Zn4Se3Te [R3m, no. 160] / PBEsol / elastic stiffness c13: 35.65 GPa / elastic stiffness c33: 110.9 GPa / elastic stiffness c44: 23.64 GPa / Voigt-Reuss-Hill Poisson ratio ν_VRH: 0.303 / polycrystalline longitudinal elastic wave velocity vl: 4.198 km s⁻¹ / vt (polycrystal): 2.232 km s⁻¹
AgCu2VSe4 [P-42m, no. 111] / HISS+SOC / elastic stiffness c13: 12.61 GPa / elastic stiffness c33: 49.67 GPa / elastic stiffness c44: 9.95 GPa / Voigt-Reuss-Hill Poisson ratio ν_VRH: 0.271 / polycrystalline longitudinal elastic wave velocity vl: 3.071 km s⁻¹ / vt (polycrystal): 1.721 km s⁻¹
CeCuOSe [P4/nmm, no. 129] / PBEsol / elastic stiffness c13: 58.42 GPa / elastic stiffness c33: 110.3 GPa / elastic stiffness c44: 29.96 GPa / largest local magnetic moment (spin contribution): 0.806 Bohr magnetons / Voigt-Reuss-Hill Poisson ratio ν_VRH: 0.300 / polycrystalline longitudinal elastic wave velocity vl: 4.295 km s⁻¹
MgRuPd2 [P4/mmm, no. 123] / PBEsol / elastic stiffness c13: 156.2 GPa / elastic stiffness c33: 226.1 GPa / elastic stiffness c44: 94.98 GPa / Voigt-Reuss-Hill Poisson ratio ν_VRH: 0.352 / polycrystalline longitudinal elastic wave velocity vl: 5.085 km s⁻¹ / vt (polycrystal): 2.427 km s⁻¹
HfCuGa2 [P4/mmm] / PBEsol / elastic stiffness c13: 88.16 GPa / elastic stiffness c33: 219.6 GPa / elastic stiffness c44: 86.30 GPa / orientationally averaged unscreened plasma frequency: 5.276 eV / ωp (basal plane): 5.021 eV / Drude plasma energy ħω_p along the c axis: 5.754 eV
Ta2CrRh9 [P-3m1, no. 164] / PBEsol / elastic stiffness c13: 145.6 GPa / elastic stiffness c33: 552.5 GPa / elastic stiffness c44: 150.1 GPa / largest local magnetic moment (spin contribution): 1.652 Bohr magnetons / Voigt-Reuss-Hill Poisson ratio ν_VRH: 0.252 / polycrystalline longitudinal elastic wave velocity vl: 6.158 km s⁻¹
La2SeF2Cl2 [R-3m, no. 166] / HSE06+D3(BJ) / elastic stiffness c13: 22.11 GPa / elastic stiffness c33: 40.33 GPa / elastic stiffness c44: 18.62 GPa / Voigt-Reuss-Hill Poisson ratio ν_VRH: 0.269
CsRbK2ZnP2 [R3m, no. 160] / LDA / elastic stiffness c13: 11.61 GPa / elastic stiffness c33: 42.06 GPa / elastic stiffness c44: 3.71 GPa / Voigt-Reuss-Hill Poisson ratio ν_VRH: 0.338 / polycrystalline longitudinal elastic wave velocity vl: 3.140 km s⁻¹ / vt (polycrystal): 1.553 km s⁻¹
TiZrCu2 [P4mm, no. 99] / PBEsol / elastic stiffness c13: 114.0 GPa / elastic stiffness c33: 193.2 GPa / elastic stiffness c44: 79.98 GPa / Voigt-Reuss-Hill Poisson ratio ν_VRH: 0.311 / polycrystalline longitudinal elastic wave velocity vl: 5.446 km s⁻¹ / vt (polycrystal): 2.853 km s⁻¹
Mg4ZnTe5 [R3m] / PBEsol / elastic stiffness c13: 26.17 GPa / elastic stiffness c33: 65.08 GPa / elastic stiffness c44: 10.72 GPa / Voigt-Reuss-Hill Poisson ratio ν_VRH: 0.347 / polycrystalline longitudinal elastic wave velocity vl: 3.670 km s⁻¹ / vt (polycrystal): 1.775 km s⁻¹
TiNbMoZn [P4mm] / PBEsol / elastic stiffness c13: 116.2 GPa / elastic stiffness c33: 227.0 GPa / elastic stiffness c44: 41.93 GPa / Voigt-Reuss-Hill Poisson ratio ν_VRH: 0.360 / polycrystalline longitudinal elastic wave velocity vl: 5.402 km s⁻¹ / vt (polycrystal): 2.525 km s⁻¹
Ca2SeF2 [I4/mmm, no. 139] / LDA / elastic stiffness c13: 38.11 GPa / elastic stiffness c33: 133.6 GPa / elastic stiffness c44: 21.59 GPa / Voigt-Reuss-Hill Poisson ratio ν_VRH: 0.294 / polycrystalline longitudinal elastic wave velocity vl: 5.474 km s⁻¹ / vt (polycrystal): 2.955 km s⁻¹
Mg2Cd2ZnS5 [I-4m2] / PBEsol / elastic stiffness c13: 55.14 GPa / elastic stiffness c33: 78.12 GPa / elastic stiffness c44: 28.12 GPa / Voigt-Reuss-Hill Poisson ratio ν_VRH: 0.357 / polycrystalline longitudinal elastic wave velocity vl: 4.937 km s⁻¹ / vt (polycrystal): 2.328 km s⁻¹
Li3SbS3Te [R3m, no. 160] / PBEsol / elastic stiffness c13: 6.07 GPa / elastic stiffness c33: 12.06 GPa / elastic stiffness c44: 6.59 GPa / Voigt-Reuss-Hill Poisson ratio ν_VRH: 0.265 / polycrystalline longitudinal elastic wave velocity vl: 2.395 km s⁻¹ / vt (polycrystal): 1.354 km s⁻¹
SrCa2O3 [P-3m1] / SOGGA11 / elastic stiffness c13: 38.24 GPa / elastic stiffness c33: 162.7 GPa / elastic stiffness c44: 54.94 GPa / Voigt-Reuss-Hill Poisson ratio ν_VRH: 0.212 / polycrystalline longitudinal elastic wave velocity vl: 6.373 km s⁻¹ / vt (polycrystal): 3.852 km s⁻¹
ScAuAg [I4mm] / HSE06 / elastic stiffness c13: 74.57 GPa / elastic stiffness c33: 200.8 GPa / elastic stiffness c44: 57.09 GPa / Voigt-Reuss-Hill Poisson ratio ν_VRH: 0.302